DFT results

r2SCAN+rVV10 with HSE06 band edges gives BaGeO₃ (001) (P2₁2₁2₁) grown on InGaAs₂ (001) (P-4m2) [zincblende (100)] a VBM of BaGeO₃ relative to InGaAs₂ of -3.76 eV and a CBM of BaGeO₃ relative to InGaAs₂ of 1.19 eV. r2SCAN+rVV10 with HSE06 band edges predicts that MnTe (10-10) (P6₃/mmc) grown on BaCu₂S₂ (100) (Pnma), coincidence cell 2 has a VBM of MnTe relative to BaCu₂S₂ of 0.162 eV and a CBM of MnTe relative to BaCu₂S₂ of -0.804 eV. r2SCAN+rVV10 with HSE06 band edges gives BeTe (110) (F-43m) grown on Ba₂ZnO₃ (001) (C2/c), coincidence cell 2 a VBM of BeTe relative to Ba₂ZnO₃ of 2.19 eV and a CBM of BeTe relative to Ba₂ZnO₃ of 0.106 eV. r²SCAN predicts that Mn5Co6Ga [Cmmm] has a theoretical band gap of 0.00 eV. r2SCAN+rVV10 with HSE06 band edges predicts that the SrPd₂ (100) (Fd-3m)/NaInS₂ (10-14) (R-3m) interface (remark: this method failed a lab check: a barrier's change between two metals on one substrate) has an electron injection barrier of 0.291 eV and a hole injection barrier of 2.51 eV. r2SCAN+rVV10 with HSE06 band edges gives ZnTe (110) (F-43m) grown on Cu₂O (110) (Pn-3m), coincidence cell 2 a VBM of ZnTe relative to Cu₂O of -0.0836 eV and a CBM of ZnTe relative to Cu₂O of -0.00175 eV. r2SCAN+rVV10 with HSE06 band edges predicts that a Pt (001) coating on rutile-structured TiO₂ (101) has an electron injection barrier of 1.03 eV. Experiment gives Pt on TiO2 a Schottky barrier for electrons of 0.73 eV (8 nm thin film, I-V). r2SCAN+rVV10 predicts that Ta₂C (0001) (P-3m1) on GdNbO₄ (010) (C2/c) (remark: this method failed a lab check: work of separation) has an ideal work of separation of 2.06 J/m2.